Calculated properties

Crystal, Symmetry, Case, Theory, Remark, Result
SnSi4Ge2C3, Cm, -, GGA-PBE, -, density of states within about 0.4 eV of the Fermi level 0.113 states/eV per atom; energy of mixing from SnSi4Ge5 and SnSi4C5 in the Cm structure 257.5 meV/atom
Ta2NbC3, #12, "S_C center (site 2 of 2), sublattice concentration 1/15", GGA-PBEsol, -, density of states within about 0.4 eV of the Fermi level 0.346 states/eV per atom
Nb4TaC2N3, Pm, -, GGA-PBE, -, density of states within about 0.4 eV of the Fermi level 0.459 states/eV per atom; energy of mixing from Nb4TaN5 and Nb4TaC5 in the Amm2 structure -33.20 meV/atom
FeB-type TiSi, -, "Ta_Ti center, 6.25% Ta-doped", DFT-LDA, "doubtful: the average over energy may be far from the value at the Fermi level itself, and can even change the other way", density of states within about 0.4 eV of the Fermi level 0.425 states/eV per atom
TaSiC2, #186, "V_Si^0 center, 32 atoms per supercell", GGA-PBEsol, -, density of states within about 0.4 eV of the Fermi level 0.349 states/eV per atom
ordered HfS0.5SeTe0.5, #156, "ε_biaxial = +1.2%, strain plane (0001) in the ordered-cell basis", LAK, -, density of states within about 0.4 eV of the Fermi level 0.123 states/eV per atom
TiNbCN, #160, -, GGA-PBEsol, -, density of states within about 0.4 eV of the Fermi level 0.348 states/eV per atom
tetragonal SnO, -, "Cl_O center, sublattice concentration 1/16", rSCAN, -, density of states within about 0.4 eV of the Fermi level 0.069 states/eV per atom